DFT (LDA) gives In4BPAs4 in Imm2 an E_f of 0.0 eV/atom.
vdW-DF2 gives Al1 B4 N5 in I-4, no. 82 a m_e* of 0.43 m0.